{"formula": "Ba3ZnNb2O9", "sg": "P-3m1", "xc": "TASK", "computed difference between the minimum direct gap and the fundamental gap with the TASK functional [eV]": 0.23}
{"formula": "orthorhombic Cd2AgNaF6", "sg": "Pmc21", "xc": "TASK", "computed difference between the minimum direct gap and the fundamental gap with the TASK functional [eV]": 0.09}
{"formula": "hexagonal Sn3Sr2O8", "sg": "P63mc", "xc": "TASK", "computed difference between the minimum direct gap and the fundamental gap with the TASK functional [eV]": 0.12}
{"formula": "1T-PtS2", "xc": "TASK", "computed difference between the minimum direct gap and the fundamental gap with the TASK functional [eV]": 0.24}
{"formula": "monoclinic TiSe2O6", "sg": "P21/c", "xc": "TASK", "computed difference between the minimum direct gap and the fundamental gap with the TASK functional [eV]": 0.01}
{"formula": "monoclinic CdK4O3", "sg": "Cc", "xc": "TASK", "computed difference between the minimum direct gap and the fundamental gap with the TASK functional [eV]": 0.00}
{"formula": "Cd2ZnS3", "sg": "Imm2", "xc": "TASK", "computed difference between the minimum direct gap and the fundamental gap with the TASK functional [eV]": 0.00}
{"formula": "orthorhombic InZnON", "sg": "Pca21", "xc": "TASK", "computed difference between the minimum direct gap and the fundamental gap with the TASK functional [eV]": 0.00}
{"formula": "double perovskite CaBa2TeO6", "xc": "TASK", "computed difference between the minimum direct gap and the fundamental gap with the TASK functional [eV]": 0.00}
{"formula": "tetragonal Ga2SiS", "sg": "I-42d", "xc": "TASK", "computed difference between the minimum direct gap and the fundamental gap with the TASK functional [eV]": 0.23}
{"formula": "trigonal SrNa2O2", "sg": "P-3m1", "xc": "TASK", "computed difference between the minimum direct gap and the fundamental gap with the TASK functional [eV]": 0.02}
{"formula": "monoclinic NiLi2O3", "sg": "C2/m", "xc": "TASK", "computed difference between the minimum direct gap and the fundamental gap with the TASK functional [eV]": 0.14}
{"formula": "K2NaGaAs2", "sg": "Ibam", "xc": "TASK", "computed difference between the minimum direct gap and the fundamental gap with the TASK functional [eV]": 0.04}
{"formula": "orthorhombic GaMg2SbN4", "sg": "Pmn21", "xc": "TASK", "computed difference between the minimum direct gap and the fundamental gap with the TASK functional [eV]": 0.00}
{"formula": "CsNbB2O6", "sg": "Pmn21", "xc": "TASK", "computed difference between the minimum direct gap and the fundamental gap with the TASK functional [eV]": 0.13}
{"formula": "monoclinic TiBa2OF6", "sg": "Cc", "xc": "TASK", "computed difference between the minimum direct gap and the fundamental gap with the TASK functional [eV]": 0.00}
{"formula": "tetragonal ZnCd2Hg2Te5", "sg": "I-4m2", "xc": "TASK", "computed difference between the minimum direct gap and the fundamental gap with the TASK functional [eV]": 0.00}
{"formula": "tetragonal Al3CuP2Te2", "sg": "P-4m2", "xc": "TASK", "computed difference between the minimum direct gap and the fundamental gap with the TASK functional [eV]": 0.03}
{"formula": "1:2 ordered perovskite Ta2MgBa3O9", "xc": "TASK", "computed difference between the minimum direct gap and the fundamental gap with the TASK functional [eV]": 0.17}
{"formula": "orthorhombic Ga3LaBaO7", "sg": "Cmm2", "xc": "TASK", "computed difference between the minimum direct gap and the fundamental gap with the TASK functional [eV]": 0.02}
{"formula": "CuHgSI", "sg": "Pna21", "xc": "TASK", "computed difference between the minimum direct gap and the fundamental gap with the TASK functional [eV]": 0.00}
{"formula": "rhombohedral ZnSr3O4", "sg": "R-3c", "xc": "TASK", "computed difference between the minimum direct gap and the fundamental gap with the TASK functional [eV]": 0.00}
{"formula": "LiNbO2", "sg": "P63/mmc", "xc": "TASK", "computed difference between the minimum direct gap and the fundamental gap with the TASK functional [eV]": 0.00}
{"formula": "BaYAgTe3", "sg": "Cmcm", "xc": "TASK", "computed difference between the minimum direct gap and the fundamental gap with the TASK functional [eV]": 0.31}
{"formula": "orthorhombic InOF", "sg": "Fddd", "xc": "TASK", "computed difference between the minimum direct gap and the fundamental gap with the TASK functional [eV]": 0.00}
{"formula": "orthorhombic Zn2NCl", "sg": "Pna21", "xc": "TASK", "computed difference between the minimum direct gap and the fundamental gap with the TASK functional [eV]": 0.00}
{"formula": "monoclinic HfO2", "sg": "P21/c", "xc": "TASK", "computed difference between the minimum direct gap and the fundamental gap with the TASK functional [eV]": 0.07}
{"formula": "Zn2PN3", "sg": "Cmc21", "xc": "TASK", "computed difference between the minimum direct gap and the fundamental gap with the TASK functional [eV]": 0.72}
{"formula": "orthorhombic ScMgCsSe3", "sg": "Cmcm", "xc": "TASK", "computed difference between the minimum direct gap and the fundamental gap with the TASK functional [eV]": 0.21}
{"formula": "rhombohedral AlZnAsS", "sg": "R3m", "xc": "TASK", "computed difference between the minimum direct gap and the fundamental gap with the TASK functional [eV]": 0.00}
{"formula": "CdGaAsS", "sg": "R3m", "xc": "TASK", "computed difference between the minimum direct gap and the fundamental gap with the TASK functional [eV]": 0.00}
{"formula": "triclinic SbSiSe", "sg": "P-1", "xc": "TASK", "computed difference between the minimum direct gap and the fundamental gap with the TASK functional [eV]": 0.44}